Simulation summary

normal As-As bond with an extra F atom near the Al2O3/GaAs(001) interface with As termination, 1.0 Å below the upper Al2O3/As-terminated GaAs(001) interface (interface 1), in the GaAs | HSE06 (remark: one site in one model; the passivant doesn't stay bonded at the defect; the defect moves or rebonds away from this site; includes a wider rearrangement of the stack; not checked against measurements) | fluorine binding energy (positive when bound, relative to the free atom) for a charge-conserving reaction at q = -1 6.08 eV | E_b vs. free F atom (E_F = E_V of GaAs, positive when bound) 4.55 eV | binding energy with respect to free atomic fluorine for a mid-gap Fermi level in GaAs (positive means favourable) 5.17 eV | F removal energy referenced to the free atom at E_F = E_v + E_g of GaAs (positive if bound) 5.80 eV